Simulation summary

Crystal & Symmetry & Case & Functional & Result \\
\hline
BaHBrCl & Pm & -1% biaxial strain in the (001) plane & HSE06+BSE & electron–hole binding energy of the lowest direct excitonic state 0.776 eV; n(589 nm) with excitonic effects 1.946 \\
2H-vanadium(IV) selenide & - & - & rVV10 & largest local magnetic moment (spin contribution) 0.938 μ_B \\